Simulation summary

Within a learned potential, Si-Ta-O glass (cation ratio Si:Ta = 72:28) is found to have a mass per unit volume of 3.525 g cm⁻³, a number density (ρN) of 63.37 atoms/nm³ and an average cation CN of 4.316. Within r2SCAN+rVV10, amorphous Hf71Ti24Si5 oxide (remark: a learned potential made the glass) is found to have a density (d) of 7.775 g cm⁻³, a Young's modulus (Y) of 133 GPa, a mean coordination of the cations of 6.03, a mean bond length of 2.051 Å and an E_form of -3.58 eV atom⁻¹. Within r2SCAN+rVV10, gallium-antimony-selenium-sulfur glass (29 at.% Ga, 18 at.% Sb, 29 at.% Se and 24 at.% S) (remark: a learned potential made the glass) is found to have a density (d) of 4.606 g cm⁻³, a Young's modulus (Y) of 36.8 GPa, a ⟨CN⟩ of 3.10, a mean bond length of 2.476 Å and an E_form of -0.467 eV atom⁻¹. Within r2SCAN+rVV10, Si-P-Ge-O glass (cation ratio Si:P:Ge = 71:18:11) (remark: a learned potential made the glass) is found to have a density (d) of 2.423 g cm⁻³, a Young's modulus (Y) of 57.1 GPa, a mean coordination of the cations of 4.04, a mean bond length of 1.623 Å and an E_form of -2.69 eV atom⁻¹. Within r2SCAN+rVV10, amorphous Hf64Si23Al8Ti5 oxide (remark: a learned potential made the glass) is found to have a density (d) of 6.997 g cm⁻³, a Young's modulus (Y) of 118 GPa, a mean coordination of the cations of 5.63, a mean bond length of 2.000 Å and an E_form of -3.46 eV atom⁻¹. Hf0.91La0.09O1.02N0.62 glass was studied in r2SCAN+rVV10 (remark: a learned potential made the glass), where its density (d) equals 9.684 g cm⁻³, its Young's modulus (Y) equals 158 GPa, its mean coordination of the cations equals 6.09, its mean bond length equals 2.174 Å and its E_form equals -2.95 eV atom⁻¹. amorphous Hf52La31Ti17 oxide was studied in r2SCAN+rVV10 (remark: a learned potential made the glass), where its density (d) equals 7.512 g cm⁻³, its Young's modulus (Y) equals 115 GPa, its mean coordination of the cations equals 6.43, its mean bond length equals 2.218 Å and its E_form equals -3.69 eV atom⁻¹. Within r2SCAN+rVV10, germanium-tellurium-selenium glass (32 at.% Ge, 56 at.% Te and 12 at.% Se) (remark: a learned potential made the glass) is found to have a density (d) of 5.207 g cm⁻³, a Young's modulus (Y) of 20.0 GPa, a ⟨CN⟩ of 2.67, a mean bond length of 2.618 Å and an E_form of 0.0128 eV atom⁻¹. iron-cobalt-tantalum-niobium glass (44 at.% Fe, 27 at.% Co, 17 at.% Ta and 12 at.% Nb) was studied in r²SCAN (remark: a learned potential made the glass), where its density (d) equals 10.26 g cm⁻³, its ⟨CN⟩ equals 12.6, its mean bond length equals 2.677 Å and its E_form equals 0.0950 eV atom⁻¹. Within r2SCAN+rVV10, In-Zn-Sn-Hf-O glass (cation ratio In:Zn:Sn:Hf = 61:24:10:5) (remark: a learned potential made the glass) is found to have a density (d) of 6.794 g cm⁻³, a Young's modulus (Y) of 108 GPa, a mean coordination of the cations of 5.32, a mean bond length of 2.112 Å and an E_form of -1.85 eV atom⁻¹. Within r2SCAN+rVV10, Zr-Y-O glass (cation ratio Zr:Y = 73:27) (remark: a learned potential made the glass) is found to have a density (d) of 5.363 g cm⁻³, a Young's modulus (Y) of 131 GPa, a mean coordination of the cations of 6.55, a mean bond length of 2.181 Å and an E_form of -3.72 eV atom⁻¹. Si-Al-B-O glass (cation ratio Si:Al:B = 47:38:15) was studied in r2SCAN+rVV10 (remark: a learned potential made the glass), where its density (d) equals 2.364 g cm⁻³, its Young's modulus (Y) equals 73.1 GPa, its mean coordination of the cations equals 3.92, its mean bond length equals 1.657 Å and its E_form equals -2.95 eV atom⁻¹. Within r2SCAN+rVV10, germanium-arsenic-selenium glass (40 at.% Ge, 6 at.% As and 54 at.% Se) (remark: a learned potential made the glass) is found to have a density (d) of 4.562 g cm⁻³, a Young's modulus (Y) of 23.4 GPa, a ⟨CN⟩ of 2.86, a mean bond length of 2.441 Å and an E_form of -0.143 eV atom⁻¹. amorphous Al59Si24Hf17 oxide was studied in r2SCAN+rVV10 (remark: a learned potential made the glass), where its density (d) equals 4.226 g cm⁻³, its Young's modulus (Y) equals 122 GPa, its mean coordination of the cations equals 4.69, its mean bond length equals 1.837 Å and its E_form equals -3.21 eV atom⁻¹. Within r2SCAN+rVV10, Hf-Nb-Si-O glass (cation ratio Hf:Nb:Si = 66:20:14) (remark: a learned potential made the glass) is found to have a density (d) of 7.384 g cm⁻³, a Young's modulus (Y) of 122 GPa, a mean coordination of the cations of 5.95, a mean bond length of 2.037 Å and an E_form of -3.42 eV atom⁻¹. Within a learned potential, Si₂₃.₁Al₁₅.₄O₄₅.₅N₁₆ glass is found to have a mass per unit volume of 2.688 g cm⁻³, a number density (ρN) of 80.25 atoms/nm³ and an average cation CN of 4.101. Ge-Nb-Si-O glass (cation ratio Ge:Nb:Si = 51:30:19) was studied in r2SCAN+rVV10 (remark: a learned potential made the glass), where its density (d) equals 3.568 g cm⁻³, its Young's modulus (Y) equals 56.8 GPa, its mean coordination of the cations equals 4.44, its mean bond length equals 1.794 Å and its E_form equals -2.31 eV atom⁻¹. Within r²SCAN, amorphous Zr53Y25Ti22 (remark: a learned potential made the glass) is found to have a density (d) of 5.560 g cm⁻³, a ⟨CN⟩ of 12.0, a mean bond length of 3.229 Å and an E_form of 0.181 eV atom⁻¹. Al-Sn-In-O glass (cation ratio Al:Sn:In = 40:34:26) was studied in r2SCAN+rVV10 (remark: a learned potential made the glass), where its density (d) equals 5.586 g cm⁻³, its Young's modulus (Y) equals 130 GPa, its mean coordination of the cations equals 5.39, its mean bond length equals 2.005 Å and its E_form equals -2.30 eV atom⁻¹. Within r2SCAN+rVV10, Sn-Al-O glass (cation ratio Sn:Al = 71:29) (remark: a learned potential made the glass) is found to have a density (d) of 5.843 g cm⁻³, a Young's modulus (Y) of 140 GPa, a mean coordination of the cations of 5.54, a mean bond length of 2.007 Å and an E_form of -2.10 eV atom⁻¹. Within r2SCAN+rVV10, Si₂₈.₄B₈.₃Mg₅O₂₆.₂N₃₂ glass (remark: a learned potential made the glass) is found to have a density (d) of 2.620 g cm⁻³, a Young's modulus (Y) of 144 GPa, a mean coordination of the cations of 3.83, a mean bond length of 1.713 Å and an E_form of -1.79 eV atom⁻¹. Within a learned potential, germanium-arsenic-selenium-sulfur glass (6 at.% Ge, 17 at.% As, 64.7 at.% Se and 12.3 at.% S) is found to have a mass per unit volume of 3.888 g cm⁻³, a number density (ρN) of 32.46 atoms/nm³ and a ⟨r⟩ of 2.295. Co₃Y glass was studied in r²SCAN (remark: a learned potential made the glass), where its density (d) equals 7.066 g cm⁻³, its ⟨CN⟩ equals 12.1, its mean bond length equals 2.774 Å and its E_form equals 0.00554 eV atom⁻¹. Within r²SCAN, iron-cobalt-silicon-phosphorus glass (48 at.% Fe, 22 at.% Co, 19 at.% Si and 11 at.% P) (remark: a learned potential made the glass) is found to have a density (d) of 7.009 g cm⁻³, a ⟨CN⟩ of 12.1, a mean bond length of 2.533 Å and an E_form of -0.158 eV atom⁻¹. amorphous Mo47N33Ti20 was studied in r²SCAN (remark: a learned potential made the glass), where its density (d) equals 7.759 g cm⁻³, its ⟨CN⟩ equals 10.2, its mean bond length equals 2.618 Å and its E_form equals -0.495 eV atom⁻¹. Al-Ca-Ba-O glass (cation ratio Al:Ca:Ba = 51:27:22) was studied in r2SCAN+rVV10 (remark: a learned potential made the glass), where its density (d) equals 3.705 g cm⁻³, its Young's modulus (Y) equals 76.6 GPa, its mean coordination of the cations equals 5.16, its mean bond length equals 2.245 Å and its E_form equals -3.23 eV atom⁻¹. amorphous Y74Zr26 oxide was studied in r2SCAN+rVV10 (remark: a learned potential made the glass), where its density (d) equals 5.207 g cm⁻³, its Young's modulus (Y) equals 118 GPa, its mean coordination of the cations equals 6.24, its mean bond length equals 2.248 Å and its E_form equals -3.79 eV atom⁻¹. Within r2SCAN+rVV10, indium-germanium-selenium glass (9 at.% In, 38 at.% Ge and 53 at.% Se) (remark: a learned potential made the glass) is found to have a density (d) of 4.981 g cm⁻³, a Young's modulus (Y) of 30.5 GPa, a ⟨CN⟩ of 3.15, a mean bond length of 2.566 Å and an E_form of -0.223 eV atom⁻¹. Within r2SCAN+rVV10, germanium-antimony-phosphorus-tellurium glass (23 at.% Ge, 28 at.% Sb, 14 at.% P and 35 at.% Te) (remark: a learned potential made the glass) is found to have a density (d) of 5.510 g cm⁻³, a Young's modulus (Y) of 30.3 GPa, a ⟨CN⟩ of 2.99, a mean bond length of 2.701 Å and an E_form of 0.0769 eV atom⁻¹. Zr₁₈.₈La₈.₆Si₆.₉Ba₆.₅O₃₆.₁N₂₃.₁ glass was studied in r2SCAN+rVV10 (remark: a learned potential made the glass), where its density (d) equals 5.255 g cm⁻³, its Young's modulus (Y) equals 91.5 GPa, its mean coordination of the cations equals 5.77, its mean bond length equals 2.324 Å and its E_form equals -2.70 eV atom⁻¹. Co₄Nb glass was studied in r²SCAN (remark: a learned potential made the glass), where its density (d) equals 8.914 g cm⁻³, its ⟨CN⟩ equals 12.5, its mean bond length equals 2.596 Å and its E_form equals 0.0781 eV atom⁻¹. Within r2SCAN+rVV10, ITZO glass (Zn:In:Sn = 64:18:18) (remark: a learned potential made the glass) is found to have a density (d) of 6.160 g cm⁻³, a Young's modulus (Y) of 105 GPa, a mean coordination of the cations of 4.76, a mean bond length of 2.046 Å and an E_form of -1.65 eV atom⁻¹.